formula & symmetry & expt. & theory & remark & result \\
\hline
Co$_{3}$La$_{2}$As$_{4}$ & P$\bar{4}$m2, no. 115 & - & r2SCAN & - & field gradient Vzz (La) 2.32 ×10²¹ V/m²; field gradient's asymmetry (La) 0.91; quadrupole coupling size (La) 11.6 MHz; highest NQR line (La) 2.26 MHz \\
Ba$_{3}$Te$_{2}$Se & Immm, no. 71 & - & r2SCAN+rVV10 & - & electron density of states mass 0.92 m_e; effective density of conduction states at 300 K 2.2e+19 per cm³; distance to the next conduction band 0.43 eV; hole mass 0.69 m_e; hole density of states mass 0.87 m_e; effective density of valence states at 300 K 2.1e+19 per cm³ \\
Gd$_{2}$CaTe$_{4}$ & P2/m, no. 10 & - & r2SCAN+rVV10 & - & theoretical band gap 0.95 eV \\
Au5Ga4 & I4/m & - & r2SCAN & - & colour CIELAB (L*) 85; colour CIELAB (a*) 0.00; colour CIELAB (b*) 1; colour CIELAB (C*) 1 \\
elpasolite CeNaCs$_{2}$Cl$_{6}$ & - & - & r2SCAN+U & - & mean Bader charge (Cs) 0.90 e; mean Bader charge (Na) 0.88 e; mean Bader charge (Ce) 2.07 e; mean Bader charge (Cl) -0.79 e \\
UHg$_{3}$F$_{6}$ & P$\bar{3}$1m, no. 162 & - & r2SCAN+rVV10 & - & states at the Fermi level per eV per atom of its element (Hg 5d) 0.011; states at the Fermi level per eV per atom of its element (U 6d) 0.008; states at the Fermi level per eV per atom of its element (U 5f) 0.021; states at the Fermi level per eV per atom of its element (F 2p) 0.003 \\
ZnEr$_{2}$BaO$_{5}$ & Pnma, no. 62 & - & r2SCAN & 4f levels left out & energy above hull 1 meV/atom; density 8.46 g/cm³ \\
Na$_{3}$As (trisodium arsenide) & Fm$\bar{3}$m, no. 225 & Na3As (P63/mmc): formation enthalpy = -0.53122 eV/atom (single crystal, 298.15 K) & r2SCAN & - & energy of formation -0.51 eV per atom \\